DFT results

Task: estimate the PBEsol on HSE06 geometries result for the hafnium–fluorine complex (HfZr–FO) in monoclinic zirconia (P2$_1$/c, #14) (charge 0, spin 1/2, on the O site with 3 Zr at a mean 2.09 Å, about C1 symmetry, nucleus: Zr with 7 O at 2.07 to 2.26 Å, 3.39 Å from the atom with the most spin).
Answer: net unpaired spin inside the atomic Voronoi polyhedron 0.044 electrons

Task: estimate the PBEsol on HSE06 geometries result for the yttrium–boron complex (YAl–BAl) in aluminum nitride (charge -1, spin 1/2, about Cs symmetry, nucleus: Al with 4 N at 1.88 to 1.92 Å and 1 B at 2.39 Å, 2.39 Å from the atom with the most spin, mean of 2 alike).
Answer: net unpaired spin inside the atomic Voronoi polyhedron 0.071 electrons

Task: estimate the HSE06 result for the zinc–oxygen complex (ZnGa–OP) in gallium phosphide (charge -1, spin 1/2, about Cs symmetry, nucleus: P with 4 Ga at 2.35 to 2.39 Å, 2.39 Å from the atom with the most spin) (remark: this charge is never the stable one).
Answer: net unpaired spin inside the atomic Voronoi polyhedron 0.056 electrons, site-projected net spin of s character (PAW sphere) 0.005 electrons, p contribution to the site's PAW-sphere spin magnetisation 0.019 electrons and atomic d spin population ρ$_d$ (PAW sphere) 0.004 electrons

Task: estimate the r2SCAN on HSE06 geometries result for a technetium atom occupying a tin lattice site (TcSn) in rutile tin dioxide (charge +2, spin 1/2, about D2h symmetry, nucleus: Sn with 6 O at 2.04 to 2.17 Å, 3.76 Å from the atom with the most spin, mean of 4 alike).
Answer: net unpaired spin inside the atomic Voronoi polyhedron 0.003 electrons

Task: estimate the PBEsol on HSE06 geometries result for the silicon–fluorine complex (SiLa–FO) in A-type lanthanum oxide (charge +1, spin 1/2, on the O site with 6 La at a mean 2.73 Å, about C1 symmetry, nucleus: La with 6 O at 2.33 to 2.83 Å and 1 F at 2.73 Å, with the most spin) (remark: this charge is never the stable one; the cell is far too small for this state).
Answer: net unpaired spin inside the atomic Voronoi polyhedron 0.138 electrons

Q: What does PBEsol on HSE06 geometries give for the yttrium–yttrium complex (YAl–YAl) in alpha-alumina (R$\bar{3}$c, #167) (charge -1, spin 1/2, about C1 symmetry, nucleus: Y with 7 O at 2.08 to 3.05 Å, part of the defect and with the most spin)?
A: The net unpaired spin inside the atomic Voronoi polyhedron is 0.250 electrons.

Task: estimate the DD-PBE0 on HSE06 geometries result for the silicon–boron complex (SiHf–BSi) in zircon-type hafnium silicate (charge 0, spin 1/2, about C1 symmetry, nucleus: Si with 5 O at 1.68 to 1.86 Å, part of the defect, 1.68 Å from the atom with the most spin) (remark: a lower, rearranged state exists).
Answer: net unpaired spin inside the atomic Voronoi polyhedron -0.006 electrons

Q: What does r2SCAN on HSE06 geometries give for the zirconium–carbon complex (ZrSi–CSi) in α-quartz silica (P3$_2$21, #154) (charge +1, spin 1/2, about C1 symmetry, nucleus: Si with 4 O at 1.60 to 1.63 Å, 3.4 Å from the atom with the most spin)?
A: The net unpaired spin inside the atomic Voronoi polyhedron is 0.000 electrons.

Q: What does PBEsol on HSE06 geometries give for Sc on Hf's site next to Sn on Hf's site in monoclinic HfO2 (P21/c) (charge 0, spin 1/2, about C1 symmetry, nucleus: Sn with 7 O at 2.03 to 2.42 Å, part of the defect, 5.83 Å from the atom with the most spin)?
A: The net unpaired spin inside the atomic Voronoi polyhedron is 0.000 electrons.

Q: What does r2SCAN on HSE06 geometries give for an yttrium atom occupying a titanium lattice site (YTi) in anatase titanium dioxide (charge 0, spin 1/2, about C2v symmetry, nucleus: Y with 6 O at 2.12 to 2.33 Å, part of the defect, 2.33 Å from the atom with the most spin) (remark: a lower, rearranged state exists)?
A: The net unpaired spin inside the atomic Voronoi polyhedron is -0.002 electrons.

Q: What does HSE06 give for a gallium atom occupying a phosphorus lattice site (GaP) in indium phosphide (charge 0, spin 1, about C3v symmetry, nucleus: In with 4 P at 2.56 Å, 6.46 Å from the atom with the most spin, mean of 6 alike) (remark: the ground state is unsure)?
A: The net unpaired spin inside the atomic Voronoi polyhedron is 0.013 electrons, the site-projected net spin of s character (PAW sphere) is 0.002 electrons, the p contribution to the site's PAW-sphere spin magnetisation is 0.011 electrons and the atomic d spin population ρ$_d$ (PAW sphere) is 0.004 electrons.

Task: estimate the r2SCAN on HSE06 geometries result for a cobalt atom occupying a silicon lattice site (CoSi) in beta-silicon carbide (3C polytype, charge -1, spin 2, about D2d symmetry, nucleus: Si with 4 C at 1.85 to 1.89 Å, 3.08 Å from the atom with the most spin, mean of 8 alike).
Answer: net unpaired spin inside the atomic Voronoi polyhedron 0.016 electrons

Task: estimate the PBEsol on HSE06 geometries result for substitutional chromium (CrGe) in germanium (at the measured lattice, charge -1, spin 3/2, about C3v symmetry, nucleus: Ge with 4 Ge at 2.45 to 2.46 Å, 3.97 Å from the atom with the most spin, mean of 6 alike) (remark: may be spin-contaminated; sensitive to the k-mesh).
Answer: net unpaired spin inside the atomic Voronoi polyhedron -0.008 electrons

Task: estimate the PBEsol on HSE06 geometries result for the tin–arsenic complex (SnGa–AsGa) in gallium arsenide (charge 0, spin 1/2, about Cs symmetry, nucleus: Ga with 4 As at 2.45 to 2.46 Å, 8.1 Å from the atom with the most spin, mean of 2 alike).
Answer: net unpaired spin inside the atomic Voronoi polyhedron 0.006 electrons

Q: What does DD-PBE0 on HSE06 geometries give for the lanthanum–fluorine complex (LaZr–FO) in ordered Hf$_{0.5}$Zr$_{0.5}$O$_2$ (Pc, #7) (polar orthorhombic phase, Hf and Zr in alternate (001) planes, charge -1, spin 1/2, on the O site with 1 Hf and 2 Zr at a mean 2.11 Å, about C1 symmetry, nucleus: Hf with 7 O at 2.04 to 2.25 Å, 3.48 Å from the atom with the most spin) (remark: this charge is never the stable one)?
A: The net unpaired spin inside the atomic Voronoi polyhedron is 0.008 electrons.

Q: What does r2SCAN on HSE06 geometries give for F on O's site next to Fe on Ga's site in beta-Ga2O3 (C2/m) (charge 0, spin 2, on the O site with 3 Ga at a mean 1.91 Å and the Ga site with 6 O at a mean 2.00 Å, about C1 symmetry, nucleus: O with 3 Ga at 1.86 to 2.01 Å and 1 Fe at 2.19 Å, 2.19 Å from the atom with the most spin, mean of 2 alike)?
A: The net unpaired spin inside the atomic Voronoi polyhedron is 0.048 electrons.

Q: What does HSE06 give for the chromium–gallium complex (Cr$_\text{i}$–Ga$_\text{Si}$) in silicon (charge 0, spin 5/2, about C3v symmetry, nucleus: Cr with 9 Si at 2.50 to 2.76 Å and 1 Ga at 2.51 Å, part of the defect and with the most spin)?
A: The net unpaired spin inside the atomic Voronoi polyhedron is 3.978 electrons, the site-projected net spin of s character (PAW sphere) is 0.033 electrons, the p contribution to the site's PAW-sphere spin magnetisation is 0.038 electrons and the atomic d spin population ρ$_d$ (PAW sphere) is 3.722 electrons.

Task: estimate the DD-PBE0 on HSE06 geometries result for the nitrogen–boron complex (NO–BSi) in sinoite (disilicon dinitride oxide) (charge -1, spin 1/2, about C1 symmetry, nucleus: Si with 4 N at 1.69 to 1.75 Å, 1.69 Å from the atom with the most spin).
Answer: net unpaired spin inside the atomic Voronoi polyhedron 0.014 electrons

Task: estimate the r2SCAN on HSE06 geometries result for Ir on Si's site in zinc-blende SiGe (F-43m) (an ordered alloy, charge 0, spin 1/2, about C3v symmetry, nucleus: Si with 4 Ge at 2.40 Å, 7.93 Å from the atom with the most spin, mean of 3 alike).
Answer: net unpaired spin inside the atomic Voronoi polyhedron 0.009 electrons

Task: estimate the PBEsol on HSE06 geometries result for the titanium–magnesium complex (TiSi–MgSi) in beta-silicon nitride (charge -1, spin 1/2, about C1 symmetry, nucleus: Si with 4 N at 1.72 to 1.74 Å, 1.74 Å from the atom with the most spin, the lower in isotropic coupling's size of 2 such).
Answer: net unpaired spin inside the atomic Voronoi polyhedron 0.007 electrons

Q: What does DD-PBE0 on HSE06 geometries give for Pt on Ga's site in wurtzite GaN (P63mc) (charge +2, spin 1/2, about Cs symmetry, nucleus: Pt with 4 N at 1.96 to 1.98 Å, part of the defect and with the most spin)?
A: The net unpaired spin inside the atomic Voronoi polyhedron is 0.402 electrons.